First-principles data

formula & space group & system & method & remark & ⁶⁹Ga quadrupolar coupling constant C$_{Q}$ [MHz] & integrated spin magnetization in the atom's Voronoi volume [electrons] \\
\hline
wurtzite GaN & P63mc & Mn on Ga's site, charge -1, spin 5/2, about C3v symmetry, nucleus: Ga with 4 N at 1.91 to 1.96 Å, 3.18 Å from the atom with the most spin, mean of 3 alike & PBEsol on HSE06 geometries & - & -9.85 & 0.010 \\
β-Ga$_{2}$O$_{3}$ & - & $\mathrm{Mn_{Ga}}$ defect, charge 0, spin 2, on the Ga site with 6 O at a mean 2.00 Å, about C1 symmetry, nucleus: Ga with 4 O at 1.81 to 1.87 Å, 3.35 Å from the atom with the most spin & PBEsol on HSE06 geometries & - & -16.6 & 0.008 \\
monoclinic InGaZnO$_{4}$ & P2/m & ($\mathrm{H_{i}}$ + $\mathrm{F_{i}}$) complex, Ga and Zn ordered in rows, charge +1, spin 1/2, about C1 symmetry, nucleus: Ga with 5 O at 1.88 to 2.07 Å, 1.91 Å from the atom with the most spin & PBEsol on HSE06 geometries & a lower, rearranged state exists & 11.2 & -0.007 \\